* SiSn (R-3m): WC calculated E_gap 0.00 eV
* Si₃V (I4/mmm): PET-OMat-S (machine-learned potential) heat of formation 0.11 eV atom⁻¹